{"formula": "Mn3Ti(PO4)4", "sg": "Pm", "xc": "r2SCAN+U", "hole eff. mass (b direction) [m₀]": 1.6, "hole effective mass at 10° from the normal to the bc plane [m₀]": 6.5, "hole effective mass at 10° from the c axis [m₀]": 25}
{"formula": "thallium indium gallium iodide (Tl2InGaI4)", "sg": "P2/m", "xc": "r2SCAN+rVV10", "hole eff. mass (b direction) [m₀]": 0.28, "hole effective mass at 2° from the c axis [m₀]": 0.30, "hole effective mass at 2° from the normal to the bc plane [m₀]": 0.33}
{"formula": "cesium thallium zinc fluoride (CsTl2ZnF5)", "sg": "I4/mcm", "xc": "r2SCAN", "ab-plane hole mass [m₀]": 1.0}
{"formula": "K3Sb7O9S3", "sg": "P63", "xc": "r2SCAN", "ab-plane hole mass [m₀]": 13, "mh* along c [m₀]": 2.4}
{"formula": "C6H5CuOS", "sg": "P212121", "xc": "r2SCAN+rVV10", "mh* (∥ a) [m₀]": 0.46, "hole eff. mass (b direction) [m₀]": 2.2, "mh* along c [m₀]": 24}
{"formula": "Rb3ZnB5O10", "sg": "P21/c", "xc": "r2SCAN", "hole eff. mass (b direction) [m₀]": 14}
{"formula": "Li8AmO6", "sg": "R-3", "xc": "r2SCAN", "ab-plane hole mass [m₀]": 13, "mh* along c [m₀]": 1.3}
{"formula": "SrSb2S4", "sg": "P21/c", "xc": "r2SCAN+rVV10", "valence-band hole effective mass at an angle of 4° to a [m₀]": 1.1, "hole eff. mass (b direction) [m₀]": 2.1, "hole effective mass at 4° from the normal to the ab plane [m₀]": 11}